diffusion of the pair of substitutional Si and a vacancy on Al sites along the Σ5 (310)[001] symmetric tilt grain boundary in CsCl-type RhAl / RPBE (remark: not checked against measurements) / segregation energy from the same defect in bulk RhAl (negative if bound) -0.61 eV